First-principles data

Crystal  Space group  Theory  Result
BaZn3V2O8(OH)2  R-3m  DFT-r2SCAN  average Bader charge of Ba 1.69 e; average Bader charge of Zn 1.41 e; average Bader charge of V 2.25 e; average Bader charge of O -1.17 e; average Bader charge of H 0.66 e
Al5CoTa  P4/mmm, no. 123  DFT-r2SCAN  average Bader charge of Ta -0.66 e; average Bader charge of Co -3.92 e; average Bader charge of Al 0.92 e